{"compound": "MgCd3Zn2S6", "space_group": "P3m1", "method": "PET-OMat-S+D3(BJ) (machine-learned potential)", "volume [Å³ per atom]": 22.7}
{"compound": "lead(II) oxide", "system": "2D slab, +6% uniaxial strain in its plane, at right angles to a shortest lattice vector", "method": "PBE", "ionization potential [eV]": 4.52}